Simulation summary

## clean (100) surface of TiN, reaction Ru(tmm)(CO)3 → Ru(tmm)(CO)2* + CO* (Ru(tmm)(CO)3 = tricarbonyl(trimethylenemethane)ruthenium) at a full inhibitor layer of CF3COOH (bound by CF3COOH → C2O2F3* + ½ H2; 5.6 per nm²), less one molecule per cell,, 1.78 nm² cell
r2SCAN+rVV10 results
remark: not checked against measurements; from a constrained structure, not a true saddle; its electronic state is in doubt
energy barrier with respect to the adsorbed state: 1.00 eV

## gas-phase reaction As(OMe)3 + H2O → As(OH)(OMe)2 + MeOH
transition-state theory on CCSD(T)//PBE0-D3(BJ) results
remark: not checked against measurements; the barrier from the reactants' complex may be much higher
log10 of the rate per molecule in s⁻¹ at a co-reactant partial pressure of 100 Pa and 200 °C: -10.0
log10 of the rate per molecule in s⁻¹ at a co-reactant partial pressure of 100 Pa and 300 °C: -7.9
log10 of the rate per molecule in s⁻¹ at a co-reactant partial pressure of 100 Pa and 400 °C: -6.4

## the gas-phase dissociative electron attachment e⁻ + GaF2(OH) → GaF2 + OH⁻
PBE0-D3(BJ)//ωB97X-D3(BJ) results
remark: not checked against measurements
thermodynamic energy threshold E_thr at 0 K: 2.48 eV

## a free-standing (100) film of 9 cation layers cut from anatase (I41/amd) TiO2, bare
one-shot HSE06 on r2SCAN+rVV10 orbitals and geometries results
remark: not checked against measurements; the k-mesh can miss a band edge
average ionization potential of the two surfaces: 8.07 eV